Computed values

crystal & space group & system & functional & remark & isotropic ⁹¹Zr hyperfine coupling a [MHz] \\
\hline
monoclinic zirconium(IV) oxide & P2$_{1}$/c, no. 14 & vacant O site neighboring a Ti-on-Zr substitution (Va$_\text{O}$–Ti$_\text{Zr}$), charge 0, spin 1, on the O site with 3 Zr at a mean 2.09 Å, about C1 symmetry, nucleus: Zr with 6 O at 2.03 to 2.26 Å, 3.39 Å from the atom with the most spin & PBEsol on HSE06 geometries & hardly checked against measurements for such a metal; the isotropic part is numerically unsure by about 3 MHz; the isotropic part lacks core polarization & -8.63 \\
HfZrO4 & Pc & W on Hf's site next to a vacancy of O, polar orthorhombic phase, Hf and Zr in alternate (001) planes, charge -1, spin 1/2, on the O site with 1 Hf and 2 Zr at a mean 2.11 Å, about C1 symmetry, nucleus: Zr with 7 O at 2.03 to 2.32 Å, 3.44 Å from the atom with the most spin & DD-PBE0 on HSE06 geometries & hardly checked against measurements for such a metal; this charge is never the stable one; the ground state is unsure; the isotropic part is numerically unsure by about 3 MHz; the isotropic part lacks core polarization & -7.25 \\